[optB86b-vdW] rhombohedral InTe (space group R-3m, no. 166), free-standing 2D crystal, 1 layer: ionization energy = 5.52 eV
[r²SCAN+rVV10] monoclinic Cu3Ni7 (space group C2/m, no. 12), (110) face, 10.1 Å film: workfunction = 4.74 eV